Zr(NMe2)4 adsorbed on bare amorphous InGaZnO4, coverage 0.86 per nm², intact
functional: r²SCAN+rVV10
remark: partly dissociated, with a bond stretched by over 18%; one small patch, and a learned potential made the glass
largest change in C-H bond length on adsorption: -0.011 Å